half-Heusler CuMgSb [F-43m, no. 216], conduction electrons
functional: r2SCAN+SOC
remark: The undoped crystal's own electrons and holes change the coefficient by 10 μV/K or more up to 10²¹ per cm³ at 300 K, up to 10²¹ at 600 K and up to 10²¹ at 900 K, and the second set's often at heavier doping and lower temperature too. Those values hang on the overlap, and on giving electrons and holes the same relaxation time. r2SCAN can close a real gap. HSE06 gives these bands no gap
absolute Seebeck coefficient S(T = 300 K) at doping level N = 1e+18 cm⁻³: 0 μV/K
absolute Seebeck coefficient S(T = 300 K) at doping level N = 1e+19 cm⁻³: 0 μV/K
absolute Seebeck coefficient S(T = 300 K) at doping level N = 1e+20 cm⁻³: -1 μV/K
absolute Seebeck coefficient S(T = 300 K) at doping level N = 1e+21 cm⁻³: -11 μV/K

V2CoBaNa2O8 [P-3, no. 147]
functional: DFT-HSE06
electronic dielectric constant: 3.52
optical index n: 1.88
birefringence magnitude: 0.035
normal-incidence reflectance below the band gap: 0.093
optical polarizability: 20.3 Å³ per formula unit

Co5B16 [Pmma], at 300 K
functional: DFT-r2SCAN
remark: metallic, and in good metals electrons carry most of the heat; the lattice part leaves out scattering by electrons, so may be too high
intragranular κ_lat along the a axis (grain size 100 nm): 6.0 W m-1 K-1
lattice contribution to the thermal conductivity along b within one grain of size 100 nm: 13 W m-1 K-1
single-grain lattice thermal conductivity κl (c axis, 100 nm grain): 8.6 W m-1 K-1

BeCd2O3 [Cmc21, no. 36]
functional: DFT-r2SCAN
shortest Be–O bond length: 1.64 Å
shortest Cd–O bond length: 2.18 Å